Simulation summary

Crystal & Case & Theory & Remark & Initial-state oxygen 1s core-electron binding energy minus its mean value in the film without defects [eV] & O 1s binding energy shift without final-state effects, relative to the same atom in the absence of the defect [eV] \\
\hline
InGaZnO4 (amorphous) & O atom (bonded to 3 In; 3.21 Å from the defect) at an O vacancy holding one H (charge -1; as H on metal; the missing O was bonded to 3 In and 1 Zn; nearest metals Zn at 1.6 Å, In at 2.0 Å, In at 2.3 Å, In at 2.5 Å and Ga at 3.6 Å) & r²SCAN & not checked against measurements; a learned potential made the glass; metals trap two of the electrons, and in HSE06 such forms are almost never as stable as charge +1; without the cell's charged background, about 0.2 eV higher per unit of positive charge; with the core hole its sign may differ & -0.38 & 0.04 \\